AgScSe2 in P3m1, (11-20) surface by r2SCAN+rVV10 → surface energy 0.66 J/m²